Computed values

With rev-vdW-DF2, we obtain for Cd₅PbS₃Se₃ [P3m1] a hole mass (harmonic mean over directions) of 0.394 m_e.